According to r²SCANh, Sn2HfS4Se2 [C2/m] has a theoretical minimum direct energy gap of 1.470 eV.
According to PBE0, ScInLi<sub>2</sub>SSe<sub>3</sub> [P1] (at the lattice parameters of Li<sub>2</sub>InAlSSe<sub>3</sub>) has a theoretical minimum direct energy gap of 4.406 eV.
According to HSE, GaAl<sub>3</sub>Cd<sub>2</sub>Te<sub>8</sub> [C2] has a theoretical minimum direct energy gap of 2.417 eV.
At the GLLB-SC level, ordered Mg<sub>0.5</sub>Cd<sub>0.5</sub>Se [P-4m2] shows a theoretical minimum direct energy gap of 2.736 eV.
According to r²SCAN+rVV10, SnHf<sub>4</sub>S<sub>6</sub>Se<sub>4</sub> [P3m1] (at 0.5 GPa) has a theoretical minimum direct energy gap of 1.622 eV.
At the LDA level, C8H6S2 [P21/c] shows a theoretical minimum direct energy gap of 2.642 eV.
At the HSE level, CdAg<sub>2</sub>SiSe<sub>2</sub>Te<sub>2</sub> [C2] shows a theoretical minimum direct energy gap of 1.288 eV.
At the r²SCAN level, RhLiNa<sub>2</sub>H<sub>6</sub> [P-3m1] shows a theoretical minimum direct energy gap of 3.413 eV.